Computed values

InAs (F-43m) at 6.25% Ge occupancy of the As site (1.1×10²¹ Ge atoms per cm³), periodically arranged neutral impurities, cell dimensions from r2SCAN+rVV10 for the undoped crystal, no spin-orbit interaction; TASK on r2SCAN geometries (remark: not checked against measurements); number of free holes per dopant 1
aluminum-doped Si3Ge (P-4m2) containing 3.8×10²⁰ cm⁻³ of substitutional Al_Si (1.04% of that sublattice), ordered alloy, periodic array of neutral dopants, site beside 2 Si and 2 Ge, at the undoped r2SCAN lattice, site symmetry mm2, no spin-orbit coupling; DFT (r2SCAN) (remark: not checked against measurements; another form is close in energy, and other methods may prefer it); number of free holes per dopant 1
2H-MoS2 (space group P63/mmc) doped with 2.3×10²¹ cm⁻³ phosphorus occupying 6.25% of the sulfur sites, bulk layered structure, periodically repeated neutral impurities, r2SCAN+rVV10 lattice of the pure host, spin-orbit coupling not included; r2SCAN on r2SCAN+rVV10 geometries (remark: not checked against measurements); number of free holes per dopant 1
2H-WS2 (space group P63/mmc) with As replacing 2.08% of the S atoms (7.7×10²⁰ cm⁻³), bulk layered structure, periodically repeated neutral impurities, r2SCAN+rVV10 lattice of the pure host, spin-orbit coupling not included; r2SCAN on r2SCAN+rVV10 geometries (remark: not checked against measurements); number of free holes per dopant 1